DFT results

Q: What does PBEsol ΔSCF on r²SCAN+rVV10 geometries give for an O atom (bonded to C, and to Ru of the surface; one of 2 alike) of intact adsorbed CoCp(CO)2 on bare RuAl(110) surface (adsorbed at an areal density of 1.00/nm²) (remark: its lab check passed, but had no case like this)?
A: The core-level O 1s binding energy (from the Fermi level, calibrated to one measured line) is 531.01 eV.

Task: estimate the r²SCAN ΔSCF on r²SCAN+rVV10 geometries result for a surface O atom (bonded to H and Hf, and to Si of the adsorbate; 0.1 Å below the adsorbate-free surface's top heavy atom; one of 2 alike) beside intact adsorbed SiCl4 on amorphous HfO2 with 6.7 OH per nm² (coverage 0.84 per nm²) (remark: its lab check passed, but had no case like this; one small patch, and a learned potential made the glass; at best metastable, as a reacted form is lower).
Answer: core-level O 1s binding energy (from the vacuum level of the adsorbate-free surface, calibrated to one measured line) 537.02 eV, core-level O 1s binding-energy shift (relative to the substrate's own line) 2.68 eV, initial-state part of the O 1s shift (relative to the substrate's own line) 1.36 eV and final-state (screening) part of the O 1s shift (relative to the substrate's own line) 1.32 eV

Task: estimate the r²SCAN ΔSCF on r²SCAN+rVV10 geometries result for an O atom (in C2H6InO3; bonded to O and In; accepting an H bond from O) of the adsorbed product of the step O-InMe2* + O3 → O-InMe(OOOMe)* (earlier: InMe3 binds at O-H and loses Me as CH4) on α-cristobalite SiO2(101) surface with 4.9 single silanol groups per nm² (adsorbed at an areal density of 0.61/nm²) (remark: its lab check passed, but had no case like this; the product may have lower forms).
Answer: core-level O 1s binding energy (from the vacuum level of the adsorbate-free surface, calibrated to one measured line) 537.92 eV, core-level O 1s binding-energy shift (relative to the substrate's own line) -0.05 eV, initial-state part of the O 1s shift (relative to the substrate's own line) 0.63 eV and final-state (screening) part of the O 1s shift (relative to the substrate's own line) -0.68 eV

Task: estimate the PBEsol ΔSCF on r²SCAN+rVV10 geometries result for a surface O atom (bonded to H and Al, and to Si of the adsorbate; 0.1 Å below the adsorbate-free surface's top heavy atom) beside intact adsorbed SiH3Cl on am-Al2O3 with a surface OH concentration of 7.2 per nm² (adsorbed at an areal density of 0.90/nm²) (remark: its lab check passed, but had no case like this; one small patch, and a learned potential made the glass; the surface is metastable, as it has a lower form; a bond of the surface opens).
Answer: core-level O 1s binding energy (from the vacuum level of the adsorbate-free surface, calibrated to one measured line) 538.09 eV and core-level O 1s binding-energy shift (relative to the substrate's own line) 2.05 eV

Task: estimate the r²SCAN ΔSCF on r²SCAN+rVV10 geometries result for an O atom (in Cl2MoO2; bonded to Mo) of reacted MoO2Cl2 (inserted into a surface Si-Si bond) on dimerized Si(100) (2×1) fully covered by OH/H pairs, one per dimer, with the OH groups in line along one side of the row (adsorbed at an areal density of 0.85/nm²) (remark: its lab check passed, but had no case like this; other products may be lower; less sure, as electrons probably drifted into a level that the hole pulls down).
Answer: core-level O 1s binding energy (from the vacuum level of the adsorbate-free surface, calibrated to one measured line) 535.40 eV

Task: estimate the r²SCAN ΔSCF on r²SCAN+rVV10 geometries result for a surface O atom (bonded to Zn and Ga, and to O of the adsorbate; 0.5 Å below the adsorbate-free surface's top heavy atom) beside adsorbed atomic O on am-InGaZnO4 with a surface OH concentration of 6.9 per nm² (adsorbed at an areal density of 0.86/nm²) (remark: its lab check passed, but had no case like this; one small patch, and a learned potential made the glass; the surface is metastable, as it has a lower form; a bond of the surface opens).
Answer: core-level O 1s binding energy (from the vacuum level of the adsorbate-free surface, calibrated to one measured line) 536.95 eV, core-level O 1s binding-energy shift (relative to the substrate's own line) 2.41 eV, initial-state part of the O 1s shift (relative to the substrate's own line) 1.64 eV and final-state (screening) part of the O 1s shift (relative to the substrate's own line) 0.77 eV

Q: What does HSE06 ΔSCF on r²SCAN+rVV10 geometries give for the bare (010) face of beta-Ga2O3 (remark: its lab check passed, but had no case like this; the surface is metastable, as it has a lower form)?
A: The core-level O 1s binding energy (interior line, about 4 Å deep, from the vacuum level, calibrated to one measured line) is 536.29 eV.

Task: estimate the RPBE ΔSCF on r²SCAN+rVV10 geometries result for an O atom (in OH; bonded to H, and to 2 W of the surface) of reacted MeSO3H (split into CH3O2S (on W) and OH (on W)) on bare W(110) (coverage 0.88 per nm²) (remark: its lab check passed, but had no case like this; other products may be lower).
Answer: core-level O 1s binding energy (from the Fermi level, calibrated to one measured line) 531.53 eV

Q: What does RPBE ΔSCF on r²SCAN+rVV10 geometries give for an O atom (bonded to H and C, and to Ti of the surface) of intact adsorbed HCOOH on bare (001) surface of C54-TiSi2 (adsorbed at an areal density of 0.64/nm²) (remark: its lab check passed, but had no case like this; the thin slab distorts; the surface is metastable, as it has a lower form)?
A: The core-level O 1s binding energy (from the Fermi level, calibrated to one measured line) is 533.86 eV.

Task: estimate the PBEsol ΔSCF on r²SCAN+rVV10 geometries result for a surface O atom (bonded to Mo of the adsorbate; 2.7 Å above the adsorbate-free surface's top heavy atom) beside the adsorbed product of the step MoO2Cl* → MoO2* + Cl* (earlier: MoO2Cl2 dissociates at its bond to Cl) on bare wurtzite ZnO(10-10) (coverage 0.75 per nm²) (remark: its lab check passed, but had no case like this; the product may have lower forms).
Answer: core-level O 1s binding energy (from the vacuum level of the adsorbate-free surface, calibrated to one measured line) 535.58 eV and core-level O 1s binding-energy shift (relative to the substrate's own line) -0.04 eV

Task: estimate the r²SCAN ΔSCF on r²SCAN+rVV10 geometries result for an O atom (bonded to C, and to Rh of the surface; accepting an H bond from O) of intact adsorbed hexafluoroacetylacetone (enol) on clean Rh(111) surface (adsorbed at an areal density of 1.01/nm²) (remark: its lab check passed, but had no case like this).
Answer: core-level O 1s binding energy (from the Fermi level, calibrated to one measured line) 530.37 eV

Task: estimate the HSE06 ΔSCF on r²SCAN+rVV10 geometries result for an O atom (in O2; bonded to O, and to Si of the surface) of reacted O2 (split into O (on N) and O (on Si)) on amorphous Si3N4 (NH2: 4.3 nm⁻², NH: 4.3 nm⁻²) (adsorbed at an areal density of 0.86/nm²) (remark: its lab check passed, but had no case like this; one small patch, and a learned potential made the glass; the surface is metastable, as it has a lower form; other products may be lower; less sure, as electrons probably drifted into a level that the hole pulls down).
Answer: core-level O 1s binding energy (from the vacuum level of the adsorbate-free surface, calibrated to one measured line) 534.55 eV

Task: estimate the RPBE ΔSCF on r²SCAN+rVV10 geometries result for a surface O atom (bonded to Ru, and to Si of the adsorbate; 0.8 Å above the adsorbate-free surface's top heavy atom) beside reacted SiHCl3 (split into Cl2Si (on O and Ru), H (on Ru) and Cl (on Ru)) on Ru(0001) surface with a 1/4 ML p(2×2) oxygen adlayer in hcp hollow sites (adsorbed at an areal density of 0.99/nm²) (remark: its lab check passed, but had no case like this; other products may be lower).
Answer: core-level O 1s binding energy (from the Fermi level, calibrated to one measured line) 529.28 eV

Q: What does RPBE ΔSCF on r²SCAN+rVV10 geometries give for an O atom (in C2H3O; bonded to C, and to 3 Ta of the surface) of reacted acetic acid (split into C2H3O (on Ta) and OH (on Ta)) on clean Ta(110) surface (adsorbed at an areal density of 0.81/nm²) (remark: other products may be lower)?
A: The core-level O 1s binding energy (from the Fermi level, calibrated to one measured line) is 532.07 eV.

Task: estimate the PBEsol ΔSCF on r²SCAN+rVV10 geometries result for an O atom (in ClMoO2; bonded to Mo; accepting 2 H bonds from N; one of 2 alike) of the adsorbed product of the step N-H* + MoO2Cl2 → N-MoO2Cl* + HCl on (111) face of TiN with NH filling all positions of the missing next nitrogen layer (adsorbed at an areal density of 1.08/nm²) (remark: its lab check passed, but had no case like this; an idealized termination; the product may have lower forms).
Answer: core-level O 1s binding energy (from the Fermi level, calibrated to one measured line) 530.35 eV

Task: estimate the HSE06 ΔSCF on r²SCAN+rVV10 geometries result for a surface O atom (bonded to 3 In; 0.8 Å below the surface's top heavy atom; one of 9 alike) of surface-hydroxylated bixbyite-structured In2O3(111) bearing 3.4 bridge-bonded OH per nm².
Answer: core-level O 1s binding energy (from the vacuum level, calibrated to one measured line) 533.61 eV and core-level O 1s binding-energy shift (relative to the substrate's own line) -0.21 eV